compound & symmetry & system & method & remark & result \\
\hline
alpha-Sn & - & (001) in-plane biaxial strain of +0.5% & MACE-MPA-0 (machine-learned potential) & - & E(ε) − E(0) 0.230 meV/atom; ⟨σ$_{∥}$⟩ (tension positive) 0.204 GPa \\
Ti$_{3}$HfCN$_{3}$ & R3m & (0001) in-plane biaxial strain of +2% & PET-OMat-S (machine-learned potential) & - & E(ε) − E(0) 12.77 meV/atom; ⟨σ$_{∥}$⟩ (tension positive) 9.731 GPa \\
MgHgS$_{2}$ (magnesium mercury sulfide) & P-4m2 & -3.6% biaxial (001) strain at constant perpendicular cell length & DFT (PBE) & - & E(ε) − E(0) 25.27 meV/atom; ⟨σ$_{∥}$⟩ (tension positive) -4.858 GPa \\
Fe-Pt-Ni compound Fe$_{3}$Pt$_{4}$Ni$_{5}$ & Amm2 & (010) in-plane biaxial strain of +3% & PET-OMat-S (machine-learned potential) & - & E(ε) − E(0) 23.83 meV/atom; ⟨σ$_{∥}$⟩ (tension positive) 9.623 GPa \\
WMoS2Te2 & P-6m2 & +0.8% biaxial strain in the (0001) plane & r2SCAN+rVV10 & - & E(ε) − E(0) 1.585 meV/atom; ⟨σ$_{∥}$⟩ (tension positive) 1.554 GPa \\
Ti4MoN5 & R-3m & +2% biaxial strain in the (0001) plane & PET-OMat-S (machine-learned potential) & - & E(ε) − E(0) 9.178 meV/atom; ⟨σ$_{∥}$⟩ (tension positive) 7.543 GPa \\
GeSi$_{3}$ & R3m & (0001) in-plane biaxial strain of +3% & r2SCAN+rVV10 & - & E(ε) − E(0) 24.37 meV/atom; ⟨σ$_{∥}$⟩ (tension positive) 6.021 GPa \\
NiZnAl2 & P21/m & +2% biaxial strain in the (010) plane, other dimensions held & PET-OMat-S (machine-learned potential) & - & E(ε) − E(0) 8.883 meV/atom; ⟨σ$_{∥}$⟩ (tension positive) 4.769 GPa \\
t-ZrO$_{2}$ & - & (001) in-plane biaxial strain of -1.2% & rigid-ion Morse (force field) & doubtful & E(ε) − E(0) 7.635 meV/atom; ⟨σ$_{∥}$⟩ (tension positive) -9.450 GPa \\
Cu$_{2}$ZnGeTe$_{4}$ & I-4 & (001) in-plane biaxial strain of +1.6% & MACE-MPA-0 (machine-learned potential) & - & E(ε) − E(0) 2.215 meV/atom; ⟨σ$_{∥}$⟩ (tension positive) 0.788 GPa \\
TiNbSi$_{4}$ (titanium niobium silicide) & F222 & (001) in-plane biaxial strain of -2.25% & PET-OMat-S (machine-learned potential) & - & E(ε) − E(0) 16.00 meV/atom; ⟨σ$_{∥}$⟩ (tension positive) -8.047 GPa \\
CdF$_{2}$ (cadmium fluoride) & - & 2D slab, biaxial in-plane strain ε = +3% & DFT (PBE) & - & E(ε) − E(0) 11.32 meV/atom; mean normal membrane stress (tension positive) 1.665 N/m \\
zinc-blende ZnS & F-43m & -0.5% biaxial strain in the (111) plane & CHGNet 0.3.0 (machine-learned potential) & - & E(ε) − E(0) 0.247 meV/atom; ⟨σ$_{∥}$⟩ (tension positive) -0.502 GPa \\
μ-Nb$_{6}$Fe$_{7}$ & - & (0001) in-plane biaxial strain of -1% & SevenNet-l3i5 (machine-learned potential) & - & E(ε) − E(0) 2.439 meV/atom; ⟨σ$_{∥}$⟩ (tension positive) -2.804 GPa \\
PbSbS$_{2}$Br & C2/m & uniaxial [100] strain of +2% & SevenNet-l3i5 (machine-learned potential) & - & E(ε) − E(0) 1.038 meV/atom; axial stress under uniaxial loading (tensile positive) 0.545 GPa \\
Sc3AlN4 & P4/mmm & +2.4% uniaxial strain along [110] & DFT (PBE) & - & E(ε) − E(0) 5.765 meV/atom; axial stress under uniaxial loading (tensile positive) 6.813 GPa \\
Ta$_{4}$NbC$_{5}$ (tantalum niobium carbide) & R-3m & -1.5% biaxial (0001) strain at constant perpendicular cell length & PET-MAD-S 1.6 (machine-learned potential) & - & E(ε) − E(0) 8.817 meV/atom; ⟨σ$_{∥}$⟩ (tension positive) -8.739 GPa \\
Zn2Cd2SeTe3 & R3m & -1.2% biaxial strain in the (0001) plane & MACE-MPA-0 (machine-learned potential) & - & E(ε) − E(0) 2.293 meV/atom; ⟨σ$_{∥}$⟩ (tension positive) -0.988 GPa \\
MnCoFe2 & C2/m & +3.38% shear strain between [100] and [010] & MEAM (force field) & - & E(ε) − E(0) 3.075 meV/atom; shear stress σ$_{s}$ 1.957 GPa \\
alpha-CdIn$_{2}$Se$_{4}$ & - & uniaxial [100] strain of -2.4% & PBE+D3(BJ) & - & E(ε) − E(0) 1.283 meV/atom; axial stress under uniaxial loading (tensile positive) -0.516 GPa \\
ScGeSbTe$_{4}$ & Cmme & (001) in-plane biaxial strain of +1.6% & DFT (PBE) & - & E(ε) − E(0) 3.011 meV/atom; ⟨σ$_{∥}$⟩ (tension positive) 1.060 GPa \\
ZrGeO$_{4}$ & I4$_{1}$/a & uniaxial [001] strain of +0.75% & DFT (PBEsol) & - & E(ε) − E(0) 0.376 meV/atom; axial stress under uniaxial loading (tensile positive) 1.891 GPa \\
orthorhombic LiMgN & - & -4.5% biaxial (100) strain at constant perpendicular cell length & PET-MAD-S 1.6 (machine-learned potential) & - & E(ε) − E(0) 36.80 meV/atom; ⟨σ$_{∥}$⟩ (tension positive) -14.22 GPa \\
Mn-Co-Ni compound MnCo$_{4}$Ni$_{3}$ & P-4m2 & uniaxial [001] strain of -1% & MEAM (force field) & - & E(ε) − E(0) 0.528 meV/atom; axial stress under uniaxial loading (tensile positive) -1.520 GPa \\